First-principles data

MACE-MPA-0 (machine-learned potential) gives a neutral Mo-on-Zr antisite (site 2 of 4) in HfZr₄MoN₆ [Pm, monoclinic] (24-atom supercell, elemental reference states) an E_form of 3.27 eV.
HSE06 hybrid DFT gives a neutral interstitial C atom in RuRhPt₆ [P4/mmm, tetragonal] (32-atom supercell, elemental reference states) (remark: doubtful: it includes the strain energy of another functional's geometry) an E_form of 1.22 eV.
r²SCAN+D3(BJ)-ATM predicts that a neutral As interstitial in In3GaAs4 [Pm] (32-atom cell, from the pure elements) (remark: doubtful: it includes the strain energy of another functional's geometry) has an E_form of 2.13 eV.
BEEF-vdW gives a neutral interstitial C atom in MgLa₂Au₃Ga₄ [P4̄m2, tetragonal] (30-atom supercell, elemental reference states) (remark: doubtful: it includes the strain energy of another functional's geometry) an E_form of 1.77 eV.
r2SCAN meta-GGA gives a neutral In vacancy in Ca3InNSb2 [Immm] (35-atom cell, from the pure elements) an E_form of 2.14 eV.
r2SCAN meta-GGA gives a neutral Cd-site vacancy (next to 2 S and 2 Se) in Cd₃Zn₃S₄Se₂ [P1, triclinic] (36-atom supercell, elemental reference states) an E_form of 3.94 eV.
DFT (PBEsol) predicts that a neutral Si-site vacancy (site 3 of 3) in Ca₂Ni₃ZnSi₄ [P4̄m2, tetragonal] (30-atom supercell, elemental reference states) has an E_form of 2.07 eV.
rVV10 gives a neutral Se-on-S antisite (site 5 of 5) in ordered HfTaS₂.₅Se₁.₅ [P3m1, trigonal] (36-atom supercell, elemental reference states) an E_form of 0.53 eV.
DFT (PBEsol) gives a neutral Pd-site vacancy in a sheet of Pt₃PdSe₈ (48-atom supercell, elemental reference states) an E_form of 2.94 eV.
PET-MAD-S 1.6+D3(BJ) (machine-learned potential) gives a neutral Hg-site vacancy (site 1 of 2) in ordered Mg₀.₁₂₅Hg₀.₂₅Zn₀.₆₂₅S [P3m1, trigonal] (48-atom supercell, elemental reference states) an E_form of 2.13 eV.
r²SCAN+rVV10 gives a neutral P vacancy (site 2 of 5) in In3Al3P5As [P1] (24-atom cell, from the pure elements) an E_form of 3.30 eV.
PET-OMat-S (machine-learned potential) predicts that a neutral Mo-on-Hf antisite in HfMoSb₄ [Cm, monoclinic] (48-atom supercell, elemental reference states) has an E_form of 1.20 eV.